Formula, Symmetry, System, Theory, Remark, Result
LiLuCl4, I41/a, +2.4% biaxial strain in the (100) plane, DFT-HSE06, -, computed band gap 6.22 eV
ZrS2O6, P-3m1, -, rev-vdW-DF2, -, formation energy -2.06 eV per atom
LuSF, R-3m, -, DFT-HSE06, -, computed band gap 3.38 eV
tetragonal TaPtNi2, P4/mmm, -, EAM (force field), without LO-TO splitting, highest zone-center phonon frequency 256 cm⁻¹
MnIr4Al5, P4/mmm, on the lattice of MnCo4Al5, DFT-r2SCAN, -, net magnetic moment 0.13 μB per atom
LaGa6Al, P4/mmm, -, DFT-PBEsol, doubtful, density of states within about 0.2 eV of the Fermi level 0.382 states/eV per atom
tetragonal Hf8Mo, I4/mmm, in the unit cell of Ta8Mo, DFT-HSE06, -, computed band gap 0.00 eV
monoclinic Zr3PdSi3, C2/m, -, DFT-r2SCAN, -, formation energy -0.98 eV per atom
monoclinic Li5AgO4, C2/m, -, TM, -, median energy of the optical transitions 4.263 eV
tetragonal MoIr3Pt4, I4/mmm, -, PET-OMat-S (machine-learned potential), -, shear modulus (Hill average) 118.1 GPa; Young's modulus (Hill average) 310.6 GPa; elastic constant C11 423.7 GPa; elastic constant C12 201.3 GPa; elastic constant C13 228.3 GPa; elastic constant C33 354.3 GPa
tetragonal SrTaO3, I4/mcm, -, DFT-HSE06, -, formation energy -2.90 eV per atom
Mg3SeTe2, I-4m2, -, DFT (LDA), -, lowest optical phonon at the zone centre (negative if imaginary) 44.60 cm⁻¹
orthorhombic Sn2ZnSSe2, Cmc21, -, DFT-HSE06, -, computed band gap 1.84 eV
rhombohedral InSbS2, R3m, -, HSEsol, -, computed smallest direct gap 0.850 eV
hexagonal Zr3ReAl3Si2, P-62m, under uniaxial strain of +2% in the [0001] direction, DFT-HSE06, -, "density of states within about 0.2 eV of the Fermi level 0.435 states/eV per atom; energy relative to the unstrained cell 4.086 meV/atom; uniaxial stress, positive in tension 4.070 GPa"
tetragonal WPd6Ga, P4/mmm, "+2% biaxial strain parallel to (100), zero out-of-plane strain", DFT-PBEsol, -, "density of states within about 0.2 eV of the Fermi level 0.726 states/eV per atom; energy relative to the unstrained cell 15.15 meV/atom; mean in-plane stress, positive in tension 8.302 GPa"